Calculated properties

[r²SCAN] YHfCoAs2 (P63mc), neutral As-on-Co antisite, 30-atom cell: average outward displacement of the defect's nearest neighbors = 0.045 Å, largest displacement magnitude among host-lattice atoms = 0.325 Å
[r²SCAN] Y₈CSe₃S₄ (R3̄m), neutral missing yttrium atom (next to 3 S and 3 Se), calculated in a cell of 32 atoms: average outward displacement of the defect's nearest neighbors = -0.018 Å, largest displacement magnitude among host-lattice atoms = 0.073 Å
[r²SCAN] HfTi₃C₂ (P6₃/mmc), neutral titanium on the hafnium site, calculated in a cell of 48 atoms: average outward displacement of the defect's nearest neighbors = -0.014 Å, largest displacement magnitude among host-lattice atoms = 0.032 Å
[r²SCAN] MgLa₂Zn₃Al₄ (P4̄m2), neutral magnesium on the lanthanum site, calculated in a cell of 30 atoms: average outward displacement of the defect's nearest neighbors = -0.011 Å, largest displacement magnitude among host-lattice atoms = 0.067 Å
[r²SCAN] SnGe4SiN8 (F-43m), neutral Ge-on-N antisite (next to 3 Ge and 1 Si), 28-atom cell: average outward displacement of the defect's nearest neighbors = 0.215 Å, largest displacement magnitude among host-lattice atoms = 0.433 Å
[PBEsol] Chevrel phase PuMo₆Se₈, neutral missing selenium atom (3-fold site), calculated in a cell of 30 atoms: average outward displacement of the defect's nearest neighbors = -0.048 Å, largest displacement magnitude among host-lattice atoms = 0.096 Å
[r²SCAN] RbLiCrO4 (P31c), neutral Cr vacancy, 42-atom cell: average outward displacement of the defect's nearest neighbors = -0.456 Å, largest displacement magnitude among host-lattice atoms = 0.915 Å
[r²SCAN] PtNi₄ (I4/m), neutral missing platinum atom, calculated in a cell of 30 atoms: average outward displacement of the defect's nearest neighbors = -0.065 Å, largest displacement magnitude among host-lattice atoms = 0.076 Å
[r²SCAN] ScAl₂N₃ (P6̄m2), neutral missing aluminum atom (site 3 of 3), calculated in a cell of 48 atoms: average outward displacement of the defect's nearest neighbors = 0.279 Å, largest displacement magnitude among host-lattice atoms = 0.296 Å
[r²SCAN] Ta3VN4 (P-6m2), neutral Ta vacancy (site 2 of 2), 32-atom cell: average outward displacement of the defect's nearest neighbors = 0.064 Å, largest displacement magnitude among host-lattice atoms = 0.143 Å
[r²SCAN] Hf₆BGe₂ (P31m), neutral missing hafnium atom (11-fold site), calculated in a cell of 27 atoms: average outward displacement of the defect's nearest neighbors = -0.033 Å, largest displacement magnitude among host-lattice atoms = 0.129 Å
[r²SCAN] ScRu₆P₄ (P6̄m2), neutral ruthenium on the phosphorus site (6-fold site), calculated in a cell of 33 atoms: average outward displacement of the defect's nearest neighbors = 0.047 Å, largest displacement magnitude among host-lattice atoms = 0.091 Å
[r²SCAN] Ti5Se8 (C2/m), neutral Ti vacancy (site 2 of 3), 26-atom cell: average outward displacement of the defect's nearest neighbors = 0.015 Å, largest displacement magnitude among host-lattice atoms = 0.129 Å
[r²SCAN] ZrTa₅Mo₆ (C2/m), neutral zirconium on the tantalum site (site 1 of 3), calculated in a cell of 24 atoms: average outward displacement of the defect's nearest neighbors = 0.035 Å, largest displacement magnitude among host-lattice atoms = 0.036 Å
[r²SCAN] Pd₉Al₂Bi (P4/mmm), neutral palladium on the aluminum site, calculated in a cell of 48 atoms: average outward displacement of the defect's nearest neighbors = 0.039 Å, largest displacement magnitude among host-lattice atoms = 0.208 Å
[r²SCAN] Ca₂AgIn₈ (P4/mmm), neutral missing calcium atom, calculated in a cell of 33 atoms: average outward displacement of the defect's nearest neighbors = -0.115 Å, largest displacement magnitude among host-lattice atoms = 0.206 Å
[r²SCAN] Mg₂Ir₅B₂As (P4/mbm), neutral magnesium on the iridium site (14-fold site), calculated in a cell of 40 atoms (remark: doubtful: the result may have an error that comes from the set-up or the analysis): average outward displacement of the defect's nearest neighbors = 0.100 Å
[HSE06+D3] Sn₅S₄Se₆ (P3m1), neutral missing selenium atom (site 2 of 6), calculated in a cell of 45 atoms: average outward displacement of the defect's nearest neighbors = 0.077 Å, largest displacement magnitude among host-lattice atoms = 0.575 Å
[r²SCAN] In₄GaP₂Sb₃ (P1), neutral missing phosphorus atom (next to 4 In), calculated in a cell of 30 atoms: average outward displacement of the defect's nearest neighbors = -0.194 Å, largest displacement magnitude among host-lattice atoms = 1.045 Å
[r²SCAN] Mg₃Pt₁₂Ge (P4/mmm), neutral germanium on the platinum site (site 2 of 5), calculated in a cell of 32 atoms: average outward displacement of the defect's nearest neighbors = -0.040 Å, largest displacement magnitude among host-lattice atoms = 0.074 Å
[PBEsol] GdCo₃Ga₂ (P6/mmm), neutral missing gadolinium atom (6-fold site), calculated in a cell of 36 atoms: average outward displacement of the defect's nearest neighbors = -0.018 Å, largest displacement magnitude among host-lattice atoms = 0.030 Å
[r²SCAN] Mo₃Ru₂Ni (P6̄m2), neutral missing molybdenum atom (next to 6 Mo, 3 Ni and 3 Ru), calculated in a cell of 54 atoms: average outward displacement of the defect's nearest neighbors = -0.048 Å, largest displacement magnitude among host-lattice atoms = 0.075 Å
[r2SCAN+rVV10] Cu₂MoTe₄ (I4̄), neutral missing copper atom, calculated in a cell of 35 atoms: average outward displacement of the defect's nearest neighbors = -0.054 Å, largest displacement magnitude among host-lattice atoms = 0.107 Å
[r²SCAN] Ba₂La₂CoTe₂O₁₂ (R3̄), neutral missing lanthanum atom, calculated in a cell of 38 atoms: average outward displacement of the defect's nearest neighbors = 0.161 Å, largest displacement magnitude among host-lattice atoms = 0.262 Å